formula & space group & case & method & remark & defect formation energy [eV] \\
\hline
TlIO₃ & R3m & neutral antisite I on the Tl sublattice (I(Tl)), 45-atom cell, from the pure elements & AM05 & doubtful: it includes the strain energy of another functional's geometry & 3.5 \\
Ba2ScZrO6 & Fm-3m & neutral Ba interstitial, 30-atom cell, from the pure elements & DFT-PBEsol & - & 2.0 \\
Mo₂WNbSi₈ & I4/mmm & neutral antisite W on the Mo sublattice (W(Mo)), 24-atom cell, from the pure elements & PET-OMat-S (machine-learned potential) & - & 0.5 \\
AgLaCaSe₃ & Cmcm & neutral antisite Se on the Ag sublattice (Se(Ag)), 36-atom cell, from the pure elements & DFT-HSE06 & doubtful: it includes the strain energy of another functional's geometry & 1.9 \\
Cu₂Ba₃Si₄ & C2/m & neutral Si self-interstitial (Siᵢ), 27-atom cell, from the pure elements & DFT-HSE06 & doubtful: it includes the strain energy of another functional's geometry & 0.7 \\
Ti3Cu4In & P4/mmm & neutral Ti vacancy (site 1 of 3), 32-atom cell, from the pure elements & r2SCAN+D3(BJ)-ATM & - & 2.4 \\
tetragonal LaIr₂Zn₂B & P4/mmm, tetragonal & neutral antisite zinc on the boron sublattice, 24-atom supercell, referenced to the pure elements & DFT-HSE06 & doubtful: it includes the strain energy of another functional's geometry & 2.4 \\
AlPtZr & P6̄2c & neutral Xe in an interstitial position (Xeᵢ), 36-atom cell, from the pure elements & DFT-HSE06 & doubtful: it includes the strain energy of another functional's geometry & 10.8 \\
SnZrS₃Te & P3m1 & neutral Li in an interstitial position (Liᵢ), 24-atom cell, from the pure elements & DFT-r2SCAN & doubtful: it includes the strain energy of another functional's geometry & -1.6 \\
MoPd6Zn & P4/mmm & neutral Zn vacancy, 32-atom cell, from the pure elements & SG4 & doubtful: it includes the strain energy of another functional's geometry & 2.7 \\
Ge2Si3 & Imma & neutral Ge vacancy (next to 2 Ge and 2 Si), 50-atom cell, Ge-rich & DFT-r2SCAN & - & 3.5 \\
Sc₅Y₃N₈ & Pm & neutral antisite Y on the Sc sublattice (Y(Sc)) (site 3 of 5), 32-atom cell, from the pure elements & SevenNet-0 (machine-learned potential) & - & 0.6 \\